{"formula": "SiO₂ (amorphous, dried, strained exposed Si, 1.4 free OH/nm²)", "case": "reaction [C6H5N]H* + HfCl4 → [C6H5N]HfCl3* + HCl at a full inhibitor layer of aniline (bound by aniline → C6H6N* + H*; 1.4 per nm²), 1.45 nm² periodic slab, gas held at 10 Pa", "xc": "transition-state theory on optB88-vdW//r²SCAN+rVV10", "remark": "not checked against measurements; from a constrained structure, not a true saddle; one patch of a glass that a learned potential made; the slab has a lower form; with estimated vibrations", "log k (base 10, k in s⁻¹) for the surface reaction from the adsorbed state at 250 °C": -0.8}
{"formula": "Si–C bond-breaking reaction of Si(OH)₃-CH(SiH₃)₂ (a cluster modeling SiC or SiCO) with F⁻ in water", "case": "3 extra explicit H2O, [etchant] = 1 M, associative pathway", "xc": "PBE0-D3(BJ)/SMD//B3LYP-D4", "remark": "this method missed its lab check; the change with temperature is unreliable", "log10(k_Eyring/s⁻¹) per bond at 80 °C with 1 mol/L etchant": -4.5}
{"formula": "amorphous Al₂O₃ with 7.2 OH per 100 Å² of surface", "case": "full inhibitor layer of butylphosphonic acid (bound by BuPO3H2 + OH* → PC4H10O3* + H2O), 1.11 nm² surface unit cell, packing density 5.4 molecules/nm²", "xc": "rev-vdW-DF2//r²SCAN+rVV10", "remark": "r2SCAN+rVV10 missed its lab check on layers' densities and losses; one patch of a glass that a learned potential made; the slab has a lower form", "mean per-molecule reaction energy (ΔE) [eV]": -1.05, "ΔEr of re-attaching the weakest-held molecule [eV]": -0.95}
{"formula": "AlBrI adsorbed on Al-terminated Al3Ta(110)", "xc": "rev-vdW-DF2", "remark": "this method missed its lab check", "formation energy taking Al(s), HBr(g), HI(g) and H₂(g) as the reference states [eV]": -3.36}
{"formula": "amorphous HfO₂ with 6.7 OH per 100 Å² of surface", "case": "reaction O-H* + Hf(NEtMe)4 → O-Hf(NEtMe)3* + HNEtMe (Hf(NEtMe)4 = tetrakis(ethylmethylamido)hafnium) at a full inhibitor layer of trimethoxy(propyl)silane (bound by Si(nPr)(OMe)3 + H* → SiC5H13O2* + CH4O; 2.5 per nm²), 1.19 nm² periodic slab, gas held at 10 Pa", "xc": "transition-state theory on optB88-vdW//r²SCAN+rVV10", "remark": "not checked against measurements; from a constrained structure, not a true saddle; one patch of a glass that a learned potential made; the final products' energy is unknown; with estimated vibrations", "log10 of the net rate per site in s⁻¹ at 150 °C, ignoring competing reactions": -42.1, "log10 of the net rate per site in s⁻¹ at 250 °C, ignoring competing reactions": -35.4, "log10 of the net rate per site in s⁻¹ at 350 °C, ignoring competing reactions": -30.9}
{"formula": "hydrolytic cleavage of the indium–phosphorus bond of the InP model compound In(OH)₂(H₂O)-PH₂ by H2O in an aqueous medium", "case": "no further explicit waters, etchant at 1 mol/L, hydrolysis", "xc": "ωB97M-V/SMD//B3LYP-D4", "remark": "this method missed its lab check; the change with temperature is unreliable; a lower path may exist; the metal has fewer neighbors than in many solids, so may react far more easily than its film; the metal may hold too few waters; ωB97M-V's barriers on metals are below measured ones", "free energy of activation ΔG_act (80 °C, max. rise from reactants or any prior minimum) [kJ/mol]": 138.5, "log10 of the per-bond transition state theory rate in s⁻¹ at 80 °C in pure H2O": -7.6, "free energy of activation ΔG_act (160 °C, max. rise from reactants or any prior minimum) [kJ/mol]": 146.1, "log10 of the per-bond transition state theory rate in s⁻¹ at 160 °C in pure H2O": -4.7}
{"formula": "amorphous InZnO_x (In/Zn = 1/3)", "case": "In atom (bonded to 6 O; 3.65 Å from the defect) at interstitial H (charge -1; as a hydroxyl; nearest metals Zn at 2.3 Å, Zn at 2.5 Å, Zn at 2.6 Å, In at 2.7 Å and Zn at 3.0 Å)", "xc": "LAK on r²SCAN geometries", "remark": "such values missed their lab check, which had only other elements; a learned potential made the glass; it may ionize in a larger cell; metals trap two of the electrons, and in HSE06 such forms are almost never as stable as charge +1", "¹¹⁵In nuclear quadrupole coupling constant (C_Q) [MHz]": 187}
{"formula": "a-InGaZnO₄ at a low density of 5.53 g/cm³", "case": "metal with a share of the trapped electrons at an O vacancy holding one H (charge -1; with two electrons trapped on metals)", "xc": "r²SCAN ΔSCF", "remark": "not checked against measurements; a learned potential made the glass; without the cell's charged background, about 0.2 eV higher per unit of positive charge; some sites may ionize in a larger cell; some sites aren't minima in HSE06; some sites include a lasting rearrangement of the glass; most sites are probably less stable than at charge +1", "Zn 2p BE shift vs. the defect-free film's Zn mean (lowest of 10 Zn sites) [eV]": -0.65, "Zn 2p chemical shift with respect to the average Zn 2p binding energy in the defect-free film, highest of 10 sites where that atom is zinc [eV]": 0.66}
{"formula": "Bi atom dissolved interstitially in amorphous WN", "case": "relaxed from the largest voids, site-averaged", "xc": "PBEsol on r²SCAN geometries", "remark": "the same calculation in r2SCAN missed its lab check; a learned potential made the glass; some hops end in hardly any well; other atoms move most in some hops; the glass settled further at some sites; single hops understate the barrier to diffusion", "minimum single-hop barrier [eV]": 2.69, "solution energy at the saddle point of the lowest-barrier hop, relative to bulk Bi [eV]": 4.22}
{"formula": "pristine Cu(100)", "case": "reaction BuSH → SBu* + H* (by S-H scission; BuSH = butanethiol), 1.01 nm² supercell", "xc": "RPBE//r²SCAN+rVV10", "remark": "r2SCAN+rVV10 missed its lab check on barriers", "activation barrier relative to the adsorbed state [eV]": 0.48, "TS energy relative to separated reactants [eV]": 0.60}
{"formula": "bare W(110)", "case": "reaction HfCp(OMe)3 → C8H13HfO3* + H* (by C-H scission; HfCp(OMe)3 = (cyclopentadienyl)trimethoxohafnium) at a full inhibitor layer of aniline (bound by aniline → C6H6N* + ½ H2; 2.0 per nm²), less one molecule per cell,, 1.48 nm² cell, gas at 10 Pa", "xc": "transition-state theory on r²SCAN+rVV10", "remark": "not checked against measurements; with estimated vibrations", "log10 of the net rate per site in s⁻¹ at 150 °C, ignoring competing reactions": 4.1, "log10 of the net rate per site in s⁻¹ at 250 °C, ignoring competing reactions": 4.1, "log10 of the net rate per site in s⁻¹ at 350 °C, ignoring competing reactions": 4.1}
{"formula": "molecular O₂ trapped interstitially in an amorphous In/Ga/Zn oxide, In:Ga:Zn = 5:1:3", "case": "charge -2, as a peroxide ion, with O bonded to In at 2.14 Å, In at 2.20 Å, and O bonded to Zn at 1.97 Å, Zn at 2.06 Å, In at 2.59 Å", "xc": "r2SCAN", "remark": "a learned potential made the glass; in a larger cell the conduction band may take its electrons", "interatomic distance in the O–O bond [Å]": 1.488, "highest harmonic vibrational frequency of the defect atoms (host fixed) [cm^-1]": 884, "mean Bader atomic charge QB of the specified O atoms [e]": -0.71}
{"formula": "Ta5As4", "sg": "I4/m", "case": "r2SCAN structure", "xc": "LAK + Boltzmann transport with a constant relaxation time", "remark": "the same calculation in r2SCAN missed its lab check on Hall coefficients for a constant mean free path; so anisotropic that a polycrystal's value can lie far from the mean", "ordinary RH at 295 K (H ∥ a, low-field limit, negative if electron-like) [×10⁻¹⁰ m³/C]": 0.014, "low-field ordinary Hall coeff. (295 K, B ∥ c, n-type negative) [×10⁻¹⁰ m³/C]": -37.4, "direction-averaged initial slope dρ_H/dB of the ordinary Hall resistivity at 295 K (negative if electron-like) [×10⁻¹⁰ m³/C]": -12.4}
{"formula": "gaseous RuF3(OH)", "case": "name: trifluoro(hydroxo)ruthenium", "xc": "ωB97M-V//ωB97X-D3(BJ)", "remark": "not checked against measurements", "first VDE of the corresponding monoanion [eV]": 4.29}
{"formula": "β-Si₃N₄(0001) surface with 6.0 NH₂/nm² and 6.0 NH/nm²", "case": "reaction N-H* + MoF6 → N-MoF5* + HF (first ligand exchange), 1.50 nm² surface cell", "xc": "r²SCAN+rVV10", "remark": "this method missed its lab check on barriers; a lower path may exist; other bonds change too", "Ea,rev (from adsorbed products) [eV]": 1.01}
{"formula": "amorphous In-Ga-Zn-O (In:Ga:Zn = 5:1:6)", "case": "Ga atom (bonded to 4 O at 1.82 to 1.92 Å), no defects, quench #2", "xc": "HSE06 on r²SCAN geometries", "remark": "such values missed their lab check; a learned potential made the glass", "nuclear quadrupole coupling constant C_Q of ⁷¹Ga [MHz]": -16.6}
{"formula": "cubic Mo", "sg": "No. 229", "case": "F_Mo–O_i pair (with F off-center), 108-site cell, pair separation 2.43 Å, no common host neighbours, F with 5 and O with 5 Mo neighbours", "xc": "r2SCAN", "V_rel(pair) − ΣV_rel(isolated defects) [Å³]": -5.9, "max. displacement of a matrix atom [Å]": 0.18, "QTAIM atomic charge q(F) [e]": -0.78, "minimum F-Mo distance [Å]": 2.14, "displacement of F from the ideal lattice site [Å]": 1.12, "QTAIM atomic charge q(O) [e]": -1.18}
{"formula": "SiGe (F-43m) with In on 3.12% of the Si sites (7.3×10²⁰ cm⁻³)", "case": "ordered alloy, periodic array of neutral dopants, at the undoped r2SCAN lattice, no spin-orbit coupling", "xc": "TASK on r²SCAN geometries", "remark": "not checked against measurements", "valence band maximum relative to the Fermi level [eV]": 0.300, "conduction band minimum relative to the Fermi level [eV]": 1.282}
{"formula": "antipolar orthorhombic (Pbca) Hf0.5Zr0.5O2 with Ga on 6.25% of the cation sites and compensating vacancies on 1.56% of the O sites", "case": "clamped to the polar phase's (111) plane at +2% biaxial strain, in its own lowest orientation, one quasi-random Hf15Zr15Ga2O63 cell", "xc": "r2SCAN", "remark": "not checked against measurements", "energy difference from the polar Pca2_1 film, E − E_film(Pca2_1) [meV per formula unit]": 9.6}
{"formula": "Zr(NMe2)4 adsorbed on hydroxylated rutile SnO2(110), with 4.7 terminal OH and 4.7 bridging OH per nm²", "case": "coverage 0.78 per nm², reacted: ZrC8H26N4 (with H2 from the surface, on O)", "xc": "rev-vdW-DF2//r²SCAN+rVV10", "remark": "not checked against measurements; depends on the slab's thickness; other products may be lower", "energy of reactive adsorption from the gas phase, negative for exothermic adsorption [eV]": -3.04}
{"formula": "aqueous cleavage of the Si-O bond of Si(OH)3-OH by two HF", "case": "associative route in 1 M pre-associated etchant with 3 extra explicit solvent waters", "xc": "DLPNO-CCSD(T)/CBS//B3LYP-D4 plus ωB97M-V/SMD solvation", "remark": "this method missed its lab check", "Gibbs free energy of the product complex relative to the separated reactants at 25 °C [kJ/mol]": -1.7}
{"formula": "reaction Rh(acac)3(g) + 1/2 (CH3)3CNH2(g) → Rh(s) + 3 Hacac(g) + 1/2 CH3CCH(g) + 1/2 HCN(g)", "case": "Hacac: acetylacetone (enol), acac: acetylacetonate", "xc": "r²SCAN+rVV10//rev-vdW-DF2", "remark": "this method missed its lab check, putting depositions too far uphill", "E_elec(products) − E_elec(reactants) [eV]": 2.41, "reaction free energy ΔG(T = 200 °C, pi = 1 bar for each gas) [eV]": -0.05, "reaction free energy ΔG(T = 300 °C, pi = 1 bar for each gas) [eV]": -0.50, "reaction free energy ΔG(T = 400 °C, pi = 1 bar for each gas) [eV]": -0.95}
{"formula": "Ni2Si", "sg": "Pnma", "case": "C trapped at a vacancy of Si, C next to 6 Ni, including the vacancy's formation, C taken from CH4 with release of H2, removed Si referred to the pure element", "xc": "r2SCAN", "remark": "not checked against measurements", "solution energy without ZPE correction [eV]": 4.81, "ZPE-corrected solution energy [eV]": 4.22}
{"formula": "an extra O atom in amorphous W2C", "case": "mean over cells", "xc": "r²SCAN on a learned potential's geometries", "remark": "a learned potential made the glass; too high, as those sites weren't relaxed in DFT", "median energy of its other sites above the most stable [eV]": 2.31}
{"formula": "initially bare Si0.5Ge0.5(100), with buckled dimers (p(2×2)), after adsorbing 13.1 Br per nm²", "case": "reaction HBr(g) → Br(surface) + 1/2 H2(g), 1.23 nm² surface cell", "xc": "r²SCAN+rVV10", "remark": "this method missed its lab check on metals; a rebuilt layer, which a real surface needn't reach; one random arrangement of the alloy", "avg. reaction energy, zero to current coverage [eV]": -1.11}
{"formula": "clean Ge(001)-2×1", "case": "reaction SiH3CH3(g) → SiH2CH3* + H* (dissociative adsorption; SiH2CH3 goes to the Ga atom and H to the Ge atom) at the two atoms of one dimer (bare Ge and bare Ga), 2.56 nm² cell", "xc": "r²SCAN+rVV10", "d(Si–Ga) at the TS (bond formed) [Å]": 3.13, "d(H–Ge) at the TS (bond formed) [Å]": 1.61, "R(Si-H) in the transition-state geometry, bond broken [Å]": 1.85, "lower-bound estimate of the transition structure's imaginary frequency [cm^-1]": 219}
{"formula": "CsCl-type LuPd", "sg": "Pm-3m", "case": "averaged over orientations, single crystal with fully diffuse surfaces", "xc": "r²SCAN + SOC + a Boltzmann size-effect model", "remark": "not checked against measurements; its bulk resistivity comes from a calculation that missed its lab check", "line resistivity at 295 K (5 nm CD, aspect ratio 1) [μΩ·cm]": 25.8, "line resistivity at 295 K (10 nm CD, aspect ratio 1) [μΩ·cm]": 16.7, "line resistivity at 295 K (20 nm CD, aspect ratio 1) [μΩ·cm]": 12.2, "line resistivity at 295 K (50 nm CD, aspect ratio 1) [μΩ·cm]": 9.68}
{"formula": "an O vacancy with added N near the interface of monoclinic HfO2(001) on amorphous SiO2", "case": "0.2 Å into the monoclinic HfO2 from interface 1", "xc": "r2SCAN", "remark": "one site in one model; the defect moves or rebonds away from this site; includes a wider rearrangement of the stack; not checked against measurements", "binding energy of N relative to a free N atom (positive if bound), charge state +2 before and after binding [eV]": 2.17}
{"formula": "antipolar orthorhombic (Pbca) ZrO2 with Sr on 3.12% of the cation sites and compensating vacancies on 1.56% of the O sites", "case": "clamped to the polar phase's (001) plane at -2% biaxial strain, in its own lowest orientation, one quasi-random Zr31SrO63 cell", "xc": "HSE06 on r²SCAN+rVV10 geometries", "remark": "not checked against measurements", "energy difference from the polar Pca2_1 film, E − E_film(Pca2_1) [meV per formula unit]": -34.8}
{"formula": "V_O near the a-Al₂O₃/a-InGaZnO₄ interface", "case": "site with 2 In and 2 Zn neighbors in amorphous InGaZnO₄, 5.1 Å away from interface 2", "xc": "r2SCAN", "remark": "one site in one model; a metastable level in HSE06; the glass itself may hold the carrier; not converged with the cell's size; the same calculation in HSE06 missed its lab check", "(+1/0) charge transition level above the VBM of amorphous InGaZnO₄ [eV]": 1.14}
{"formula": "a 3-layer stack of WS2 in AbA CaC AbA stacking", "case": "sites lettered from the bottom, anions in capitals", "xc": "rev-vdW-DF2 with spin-orbit coupling", "remark": "not checked against measurements", "VB edge position at Γ relative to E_vac on the upper side [eV]": -5.457, "layer 1 contribution to the VBM (layers counted from the bottom) [%]": 22, "layer 2 contribution to the VBM (layers counted from the bottom) [%]": 56, "layer 3 contribution to the VBM (layers counted from the bottom) [%]": 22, "CB edge position (0.53 of the way from the zone centre to K) vs. top vacuum level [eV]": -4.375, "wavefunction weight on layer 1 from the bottom at the conduction band edge Ec [%]": 22}
{"formula": "thermally driven ALD of CoAl on CoAl(110) (Al/Co termination) with Co(Me-amd)2 in the first half-reaction and Al(C₂H₅)₃ in the second", "case": "doses: 10 Pa for 2 s then 100 Pa for 10 s, with 5 s purges, Me-amd: N,N'-dimethylacetamidinate", "xc": "a mean-field microkinetic model on RPBE//rev-vdW-DF2 (worse than guessing on published processes)", "remark": "this model missed its lab check; the model has no sink for the precursor's carbon, so any that stays limits growth; no growth of CoAl, with solid C favoured; that may be false, as this functional puts deposition too far uphill", "net growth per cycle of aluminum at a deposition temperature of 100 °C [atoms/nm²]": 0.00, "net growth per cycle of cobalt at a deposition temperature of 100 °C [atoms/nm²]": 0.00, "net growth per cycle of aluminum at a deposition temperature of 200 °C [atoms/nm²]": 0.00, "net growth per cycle of cobalt at a deposition temperature of 200 °C [atoms/nm²]": 0.00}